Computed values

Calculations on amorphous 48.1Al₂O₃–51.9SiO₂ (mol%) with r2SCAN+rVV10 (remark: a learned potential made the glass) yield a harmonic cV at 500 K of 0.998 kJ/(kg K) and a harmonic cV at 600 K of 1.06 kJ/(kg K).
With r2SCAN+rVV10, we obtain for amorphous 63.9TiO₂–13.6La₂O₃–12.2Al₂O₃–10.2Nb₂O₅ (mol%) (remark: a learned potential made the glass) a harmonic cV at 100 K of 0.206 kJ/(kg K), a harmonic cV at 150 K of 0.320 kJ/(kg K), a harmonic cV at 200 K of 0.411 kJ/(kg K), a harmonic cV at 250 K of 0.480 kJ/(kg K), a harmonic cV at 300 K of 0.531 kJ/(kg K) and a harmonic cV at 400 K of 0.598 kJ/(kg K).
With r2SCAN+rVV10, we obtain for amorphous 60Al₂O₃–34La₂O₃–6Ta₂O₅ (mol%) (remark: a learned potential made the glass) a harmonic cV at 100 K of 0.184 kJ/(kg K), a harmonic cV at 150 K of 0.278 kJ/(kg K), a harmonic cV at 200 K of 0.354 kJ/(kg K), a harmonic cV at 250 K of 0.414 kJ/(kg K), a harmonic cV at 300 K of 0.460 kJ/(kg K) and a harmonic cV at 400 K of 0.522 kJ/(kg K).
Calculations on Fe₈₈B₁₂ metallic glass with r²SCAN (remark: a learned potential made the glass) yield a harmonic cV at 100 K of 0.237 kJ/(kg K), a harmonic cV at 150 K of 0.332 kJ/(kg K), a harmonic cV at 200 K of 0.386 kJ/(kg K), a harmonic cV at 250 K of 0.418 kJ/(kg K), a harmonic cV at 300 K of 0.438 kJ/(kg K) and a harmonic cV at 400 K of 0.461 kJ/(kg K).
With r2SCAN+rVV10, we obtain for a-H₆.₂N₄₉.₅Si₄₄.₃ (mass density 2.8 g cm⁻³) (remark: a learned potential made the glass) a harmonic cV at 100 K of 0.173 kJ/(kg K), a harmonic cV at 150 K of 0.332 kJ/(kg K), a harmonic cV at 200 K of 0.480 kJ/(kg K), a harmonic cV at 250 K of 0.610 kJ/(kg K), a harmonic cV at 300 K of 0.720 kJ/(kg K) and a harmonic cV at 400 K of 0.881 kJ/(kg K).
Calculations on amorphous Ti60Si20La14Hf6 oxide with r2SCAN+rVV10 (remark: a learned potential made the glass) yield a harmonic cV at 500 K of 0.664 kJ/(kg K) and a harmonic cV at 600 K of 0.692 kJ/(kg K).
Calculations on a-Sb₂₀Ge₁₅Se₆₅ with r2SCAN+rVV10 (remark: a learned potential made the glass) yield a harmonic cV at 100 K of 0.206 kJ/(kg K), a harmonic cV at 150 K of 0.242 kJ/(kg K), a harmonic cV at 200 K of 0.260 kJ/(kg K), a harmonic cV at 250 K of 0.269 kJ/(kg K), a harmonic cV at 300 K of 0.275 kJ/(kg K) and a harmonic cV at 400 K of 0.280 kJ/(kg K).
Calculations on amorphous Si75La11Ba8K6 oxide with r2SCAN+rVV10 (remark: a learned potential made the glass) yield a harmonic cV at 100 K of 0.235 kJ/(kg K), a harmonic cV at 150 K of 0.344 kJ/(kg K), a harmonic cV at 200 K of 0.432 kJ/(kg K), a harmonic cV at 250 K of 0.505 kJ/(kg K), a harmonic cV at 300 K of 0.565 kJ/(kg K) and a harmonic cV at 400 K of 0.655 kJ/(kg K).
Calculations on amorphous Si50B45P5 oxide with r2SCAN+rVV10 (remark: a learned potential made the glass; the cells have voids) yield a harmonic cV at 100 K of 0.293 kJ/(kg K), a harmonic cV at 150 K of 0.441 kJ/(kg K), a harmonic cV at 200 K of 0.571 kJ/(kg K), a harmonic cV at 250 K of 0.684 kJ/(kg K), a harmonic cV at 300 K of 0.783 kJ/(kg K) and a harmonic cV at 400 K of 0.941 kJ/(kg K).
Calculations on amorphous 79Ta₂O₅–21Ga₂O₃ (mol%) with r2SCAN+rVV10 (remark: a learned potential made the glass) yield a harmonic cV at 100 K of 0.134 kJ/(kg K), a harmonic cV at 150 K of 0.197 kJ/(kg K), a harmonic cV at 200 K of 0.246 kJ/(kg K), a harmonic cV at 250 K of 0.283 kJ/(kg K), a harmonic cV at 300 K of 0.311 kJ/(kg K) and a harmonic cV at 400 K of 0.348 kJ/(kg K).
Calculations on Co₆₇B₂₄Si₉ metallic glass with r²SCAN (remark: a learned potential made the glass) yield a harmonic cV at 100 K of 0.218 kJ/(kg K), a harmonic cV at 150 K of 0.323 kJ/(kg K), a harmonic cV at 200 K of 0.391 kJ/(kg K), a harmonic cV at 250 K of 0.436 kJ/(kg K), a harmonic cV at 300 K of 0.466 kJ/(kg K) and a harmonic cV at 400 K of 0.502 kJ/(kg K).
With r2SCAN+rVV10, we obtain for amorphous 87ZrO₂–13Al₂O₃ (mol%) (remark: a learned potential made the glass) a harmonic cV at 500 K of 0.595 kJ/(kg K) and a harmonic cV at 600 K of 0.617 kJ/(kg K).
With r2SCAN+rVV10, we obtain for amorphous Al56Si23Ca21 oxide (remark: a learned potential made the glass) a harmonic cV at 500 K of 0.961 kJ/(kg K) and a harmonic cV at 600 K of 1.01 kJ/(kg K).
With r2SCAN+rVV10, we obtain for amorphous 59SiO₂–20.5Al₂O₃–20.5CaO (mol%) (remark: a learned potential made the glass) a harmonic cV at 500 K of 0.957 kJ/(kg K) and a harmonic cV at 600 K of 1.01 kJ/(kg K).
Calculations on amorphous 27.4Ga₂O₃–51SnO₂–21.7ZnO (mol%) with r2SCAN+rVV10 (remark: a learned potential made the glass) yield a harmonic cV at 500 K of 0.508 kJ/(kg K) and a harmonic cV at 600 K of 0.525 kJ/(kg K).
Calculations on a-Sb₃₁Ge₂₂Se₄₇ with r2SCAN+rVV10 (remark: a learned potential made the glass) yield a harmonic cV at 500 K of 0.270 kJ/(kg K) and a harmonic cV at 600 K of 0.272 kJ/(kg K).